interstitially incorporated Mo in amorphous Cu50Ta50, optimized from starting points in the largest free-volume pockets, avg. over sites
functional: r2SCAN meta-GGA
remark: a learned potential made the glass
Bader effective charge of Mo at its stable site, positive for electron loss: -0.14 e
Bader volume of Mo at its equilibrium site: 16.8 Å³
local magnetic moment of Mo in the relaxed position: 0.0 Bohr magnetons
separation of the molybdenum atom from its closest neighbor in the relaxed state: 2.48 Å

interstitially incorporated Mo in amorphous Ti42C17N41, optimized from starting points in the largest free-volume pockets, avg. over sites
functional: r2SCAN meta-GGA
remark: a learned potential made the glass
Bader effective charge of Mo at its stable site, positive for electron loss: 1.02 e
Bader volume of Mo at its equilibrium site: 15.1 Å³
local magnetic moment of Mo in the relaxed position: 0.1 Bohr magnetons
separation of the molybdenum atom from its closest neighbor in the relaxed state: 2.10 Å

bare Mo(110), surface Mo atom (bonded to 10 Mo, and to Cl of the adsorbate; level with the adsorbate-free surface's top heavy atom; one of 2 alike) beside reacted AlMe2Cl (split into C2H6Al (on Mo) and Cl (on Mo)), coverage 0.89 per nm²
functional: r2SCAN on r2SCAN+rVV10 geometries
remark: other products may be lower
ground-state partial charge on Mo from Bader analysis: 0.10 e
final-state partial charge on Mo from Bader analysis, including the charge of the core hole: -0.32 e

extra molybdenum atom in H-free silicon oxycarbide glass containing 9% C, charge state +2, averaged over the lowest-energy site in each cell
functional: r2SCAN meta-GGA
remark: the glass is a bond-switching model
Bader charge on the Mo atom: 1.51 e
total magnetisation: 4 Bohr magnetons

nickel monosilicide [Pnma, No. 62], interstitial Mo diffusion, lattice constants ordered as b < a < c
functional: r2SCAN meta-GGA
net atomic charge of Mo from Bader analysis, lowest-energy state: 0.16 e
μ(Mo) in the lowest-energy state: 0.0 Bohr magnetons
relaxation volume Ω_rel of the lowest-energy state: 20.2 Å³
shortest Mo-Si distance in the lowest-energy state: 2.38 Å
shortest Mo-Ni distance in the lowest-energy state: 2.74 Å

CNTi2 [I4_1/amd, No. 141], Mo diffusion via vacancies, ordered compound, not a random alloy, X_Ti–V_Ti pair (X = migrating atom)
functional: r2SCAN meta-GGA
Bader charge on Mo at the saddle point: 1.59 e
μ(Mo) at the transition state: 0.0 Bohr magnetons
relaxation volume at the saddle point: 5.0 Å³
d_min(Mo-C) at the TS: 2.03 Å
d_min(Mo-N) at the TS: 2.14 Å

α-cristobalite SiO2(101) with 4.9 single silanols per nm², Mo atom (in CH3Cl3MoO; bonded to O and 3 Cl, and to 2 O of the surface) of the adsorbed product of the step O-MoCl4* + MeOH → O-MoCl3(OMe)* + HCl (earlier: MoCl5 binds at O-H and loses Cl as HCl), coverage 0.61 per nm²
functional: r2SCAN on r2SCAN+rVV10 geometries
remark: the product may have lower forms
ground-state partial charge on Mo from Bader analysis: 2.34 e
final-state partial charge on Mo from Bader analysis, including the charge of the core hole: 2.06 e
ground-state spin moment on the molybdenum atom: 0.83 Bohr magnetons
Mo local magnetic moment (spin part, with core hole): 0.72 Bohr magnetons
gain in QTAIM electron population of the adsorbate due to the core hole (exaggerates the charge transfer): 0.37

interstitially incorporated Mo in amorphous GeSe2, charge state +1, averaged over the lowest-energy site in each cell
functional: r2SCAN meta-GGA
remark: a learned potential made the glass; the guest binds to a flaw of the glass in some cells
Bader charge on the Mo atom: 1.23 e
total magnetisation: 1.7 Bohr magnetons

an extra Mo atom in amorphous TiO2, charge +3, mean over cells' lowest sites
functional: r2SCAN meta-GGA
remark: a learned potential made the glass
Bader charge on the Mo atom: 2.10 e
total magnetisation: 1.7 Bohr magnetons

Si(110), with one H on each top Si atom, Mo atom (in Cl2HMoO2; bonded to 2 O, H and 2 Cl) of reacted MoO2Cl2 (turned into Cl2HMoO2 (with H from the slab, on Si)), coverage 0.80 per nm²
functional: r2SCAN on r2SCAN+rVV10 geometries
remark: other products may be lower
ground-state partial charge on Mo from Bader analysis: 2.32 e

tungsten [Im-3m, No. 229], Mo diffusion via vacancies, substituting for W, as a complex with a vacant W site
functional: r2SCAN meta-GGA
Bader charge on Mo at the saddle point: 0.21 e
μ(Mo) at the transition state: 0.0 Bohr magnetons
relaxation volume at the saddle point: -4.6 Å³
d_min(Mo-W) at the TS: 2.71 Å

tantalum nitride [P-6m2, No. 187], Mo diffusion via vacancies, substituting for Ta, as a complex with a vacant Ta site
functional: r2SCAN meta-GGA
Bader charge on Mo at the saddle point: 1.25 e
μ(Mo) at the transition state: 0.76 Bohr magnetons
relaxation volume at the saddle point: -0.9 Å³
d_min(Mo-N) at the TS: 1.92 Å

interstitial Mo atom in phosphosilicate glass with P/Si ratio 1/8, charge state +1, averaged over the lowest-energy site in each cell
functional: r2SCAN meta-GGA
remark: the glass is a bond-switching model
Bader charge on the Mo atom: 1.64 e
total magnetisation: 3 Bohr magnetons

amorphous Ta36Si14N50 with one Ta atom replaced by Mo, arithmetic mean over sites
functional: r2SCAN meta-GGA
remark: a learned potential made the glass
Bader charge on the Mo atom: 1.11 e
V_B(Mo): 12.8 Å³
Mo magmom: 0.0 Bohr magnetons
minimum interatomic distance to Mo: 2.09 Å

hydroxylated monoclinic HfO2(-111), with 2.3 terminal OH and 2.3 bridging OH per nm², Mo atom (bonded to O and 4 Cl, and to O of the surface) of intact adsorbed MoOCl4, coverage 0.76 per nm²
functional: r2SCAN on r2SCAN+rVV10 geometries
remark: partly dissociated, with a bond stretched by over 18%; a bond of the surface opens
ground-state partial charge on Mo from Bader analysis: 2.51 e

4H-SiC(0001), with one OH on each top Si atom, Mo atom (in ClMoO2; bonded to 2 O and Cl, and to 3 O of the surface) of the adsorbed product of the step O-H* + MoO2Cl2 → O-MoO2Cl* + HCl, coverage 1.02 per nm²
functional: r2SCAN on r2SCAN+rVV10 geometries
remark: an idealized termination; the product may have lower forms
ground-state partial charge on Mo from Bader analysis: 2.62 e

monoclinic HfO2(010) sandwiched between Mo(110) electrodes with 5.6 additional O atoms/nm², Mo atom (bonded to 2 O at 2.04 to 2.22 Å and 8 Mo at 2.58 to 3.25 Å; in the electrode's outer plane) in a stack
functional: r2SCAN meta-GGA
remark: one small model of the interface
Bader partial charge q of molybdenum (ground state): 0.52 e

ditungsten carbide [P-31m, No. 162], Mo diffusion via vacancies, substituting for W, as a complex with a vacant W site
functional: r2SCAN meta-GGA
Bader charge on Mo at the saddle point: 0.77 e
μ(Mo) at the transition state: 0.0 Bohr magnetons
relaxation volume at the saddle point: -3.4 Å³
d_min(Mo-C) at the TS: 2.08 Å
d_min(Mo-W) at the TS: 2.59 Å

molybdenite (molybdenum disulfide) [P6_3/mmc, No. 194], substitutional Ta on the Mo site, 2H polytype, at the measured lattice, charge -1, atom: Mo with 6 S at 2.40 to 2.41 Å, 3.2 Å from the defect
functional: r2SCAN meta-GGA
ground-state q_Bader(Mo): 1.22 e
Δq_Bader(Mo) relative to the pristine bulk: -0.02 e

interstitially incorporated Mo in amorphous Ti47N33O20, optimized from starting points in the largest free-volume pockets, avg. over sites
functional: r2SCAN meta-GGA
remark: a learned potential made the glass
Bader charge of Mo at the transition state of the easiest hop: 0.77 e
V_Bader(Mo) at the lowest-barrier saddle point: 16.9 Å³
local moment on the Mo atom at the top of the lowest migration barrier: 0.2 Bohr magnetons
shortest interatomic distance to Mo at the saddle point of the minimum-barrier jump: 1.99 Å

a-InGaZnO4 (6.9 OH/nm²), Mo atom (in HMoO3; bonded to 3 O, and to O of the surface) of the adsorbed product of the step O-MoO2Cl* + H2O → O-MoO2(OH)* + HCl (earlier: MoO2Cl2 binds at O-H and loses Cl as HCl), areal coverage of 0.86 per square nanometer
functional: r2SCAN on r2SCAN+rVV10 geometries
remark: one small patch, and a learned potential made the glass; the surface is metastable, as it has a lower form; the product may have lower forms; less sure, as electrons probably drifted into a level that the hole pulls down
final-state partial charge on Mo from Bader analysis, including the charge of the core hole: 2.36 e
gain in QTAIM electron population of the adsorbate due to the core hole (exaggerates the charge transfer): 0.61

interstitially incorporated Mo in amorphous Zr2Al2O7, charge state +3, averaged over cells
functional: r2SCAN meta-GGA
remark: a learned potential made the glass; a saddle is unconfirmed
Bader charge of molybdenum (Mo) at the saddle point of the diffusion hop: 1.77 e
total spin magnetic moment at the top of the migration barrier: 3 Bohr magnetons
distance between Mo and the closest neighboring atom in the activated state of migration: 1.96 Å
transition-state strain energy of the glass matrix for migration: 8.08 eV

bare wurtzite ZnO(10-10), Mo atom (in MoO2; bonded to 2 O, and to 3 O of the surface) of the adsorbed product of the step MoO2Cl* → MoO2* + Cl* (earlier: MoO2Cl2 dissociates at its bond to Cl), coverage 0.75 per nm²
functional: r2SCAN on r2SCAN+rVV10 geometries
remark: the product may have lower forms
ground-state partial charge on Mo from Bader analysis: 2.64 e

NH2/NH-terminated β-Si3N4(0001) with 6.0 NH2 nm⁻² and 6.0 NH nm⁻², Mo atom (in F4H3MoN2; bonded to 4 F and N, and to N of the surface) of the adsorbed product of the step N-MoF5* + N2H4 → N-MoF4(NHNH2)* + HF (earlier: MoF6 binds at N-H and loses F as HF), areal coverage of 0.67 per square nanometer
functional: r2SCAN on r2SCAN+rVV10 geometries
remark: the product may have lower forms; less sure, as electrons probably drifted into a level that the hole pulls down
final-state partial charge on Mo from Bader analysis, including the charge of the core hole: 2.37 e
gain in QTAIM electron population of the adsorbate due to the core hole (exaggerates the charge transfer): 0.62